DFT results

Ca5Sb3Cl in No. 193 by r2SCAN -> E_form -1.5 eV per atom